With AM05, we obtain for a Cd atom occupying an Al lattice site in PtAuAl₄ (P4/mmm) (1 of 16 replaced) an electronic density of states near the Fermi level (within about 0.4 eV) of 0.359 states/eV per atom.
With HSE06 hybrid DFT, we obtain for the (11-20) surface of MgCd3S2Se2 (R3m) (8.4 Å film) a mean nearest-neighbour distance of 2.503 Å, a slab thickness between the outermost nuclei of 7.003 Å and a closest atom–atom distance of 2.383 Å.
With DFT-LDA, we obtain for MoSi2-type Ti2Pd (I4/mmm) an electronic density of states near the Fermi level (within about 0.4 eV) of 0.807 states/eV per atom.
Calculations on an Ir atom occupying a Rh lattice site in Zr₂NbRh (P4/mmm) (1 of 8 replaced) with PET-OMat-S (machine-learned potential) yield an energy of substitution of -0.2 eV.
With DFT (PBEsol), we obtain for the (101) face of Nb₅Ir₄Pd (P4/mmm) (d_slab = 11.2 Å) a work function φ of 4.2 eV.
With DFT (PBEsol), we obtain for La₃Y₅Ge₃Se₅ (Cm) an average volume per atom of 26 Å^3/atom.
With PBEsol+SOC, we obtain for GdCoSi₃ (I4mm) an electronic density of states near the Fermi level (within about 0.2 eV) of 0.342 states/eV per atom, a maximum local spin moment of 6.692 Bohr magnetons and a maximum absolute m_orb over all atomic sites of 0.056 Bohr magnetons.
With DFT (PBEsol), we obtain for neutral antisite Hf on the Zr sublattice in a sheet of ordered Hf₀.₆Zr₀.₄Se₂ (30-atom simulation cell) an E_vac − E_CBM of 5.1 eV.